{"formula": "reaction of Si(OH)3(N(SiH3)2) with H2O2 in water to yield Si(OH)3(OOH) and SiH3(NHSiH3)", "case": "solutes in molecular (undissociated) form, 1 M in pure water, implicit solvation only", "xc": "r2SCAN-D4/SMD//B3LYP-D4", "remark": "checked against only a few measurements", "Gibbs energy of reaction at 25 °C [kJ/mol]": -21.3}
{"formula": "reaction Ir(cyclo[CCH2CH2CHCHCH2CH2CH])(EtCp)* → Ir(EtCp)* + cyclo[CCH2CH2CHCHCH2CH2CH]* on Si-terminated IrSi(011) (axes b < a < c)", "xc": "optB88-vdW//rev-vdW-DF2", "remark": "the same calculation in rev-vdW-DF2 missed its lab check; the path may rise further; the barrier may be far too high, as the path may not begin at the reactant's lowest pose; only an estimate, as no saddle converged", "activation barrier from the adsorbed reactant [eV]": 1.34}